{"formula": "rutile WO2", "sg": "P42/mnm", "xc": "LDA", "volumetric mass density [g/cc]": 11.06, "average nearest-neighbor distance [Å]": 1.956, "a [Å]": 4.933, "unit cell dimension c [Å]": 2.665, "mean bond length between the W site and its 6 nearest neighbours [Å]": 2.005, "experimental value": "WO2 (monoclinic, P21/c): density = 10.82 g/cm³ (X-ray density)"}
{"formula": "As4SeO", "sg": "Pc", "xc": "LDA", "computed bandgap [eV]": 0.0}
{"formula": "GdSeO3Cl", "sg": "Pnma, #62", "xc": "PBE+U", "net magnetization [Bohr magnetons per atom]": 1.2}
{"formula": "Mn2HgS3", "sg": "P3m1, #156", "xc": "GGA-PBEsol", "net magnetization [Bohr magnetons per atom]": 1.6}
{"formula": "Ir2PtNiSi4", "sg": "Pm, #6", "xc": "WC", "electronic DOS in a window of about ±0.2 eV centered on the Fermi energy [states/eV per atom]": 0.181}
{"formula": "TaOSe", "sg": "Cmmm, #65", "xc": "LDA", "enthalpy of formation [eV/atom]": -1.7}
{"formula": "GeNi2O4", "sg": "Fd-3m, #227", "xc": "RPBE", "highest spin magnetic moment among all atomic sites [μB]": 1.527, "experimental value": "ordered moment = 2.2 μB (cubic, for Ni, 4.2 K)"}
{"formula": "LiBiO2", "sg": "R-3m, #166", "xc": "LDA", "remark": "without LO-TO splitting", "ω_max(Γ) [cm-1]": 423}